DFT results

monoclinic Pb₆SnSe₇ (#12), neutral Pb antisite on the Se site (site 2 of 4), 42-atom cell, from the pure elements by vdW-DF2 (remark: doubtful: it includes the strain energy of another functional's geometry) => formation energy 3.27 eV